Computed values

formula & space group & case & theory & near-Fermi-level density of states (DOS, window half-width ≈ 0.2 eV) [states/eV per atom] \\
\hline
YAg2Al & Fm-3m, #225 & (110) surface, 7.1 Å film & HISS & 0.421 \\